First-principles data

We ran LAK on r2SCAN geometries on an O atom (bonded to 3 In at 2.06 to 2.13 Å) in InGaZnO4 quenched into the amorphous state at 3 K ps⁻¹ (no defects, quench #4) (remark: such values missed their lab check; a learned potential made the glass) and found that its quadrupole coupling C_Q of ¹⁷O is 3.63 MHz. When the reaction O-H* + SiH3(NEt2) → O-SiH3* + HNEt2 (first ligand exchange) on amorphous SiO2 with 4.1 OH per nm² (1.45 nm² cell) is calculated with r2SCAN+rVV10 (remark: not checked against measurements; one patch of a glass that a learned potential made), the adsorption energy before reaction (negative if bound) is -1.11 eV, the reaction energy (from the separated reactants to the separated products) is -0.69 eV, the reaction energy (from the separated reactants to the separated products, at the best site found) is -0.80 eV, the reaction energy (from the separated reactants to the adsorbed products, before desorption) is -1.24 eV and the desorption energy of the gaseous product is 0.56 eV.